Calculated properties

thermal ALD Mo on Mo(110), pulse sequence MoCl₅ → HI → H₂, doses: 10 Pa for 2 s then 100 Pa for 10 s then 100 Pa for 10 s, with 5 s purges; a mean-field microkinetic model on optB88-vdW//rev-vdW-DF2 (worse than guessing on published processes) (remark: this model missed its lab check; no growth of Mo, with solid MoI2 favoured; that may be false, as this functional puts deposition too far uphill); net Mo GPC at 100 °C 0.00 atoms/nm²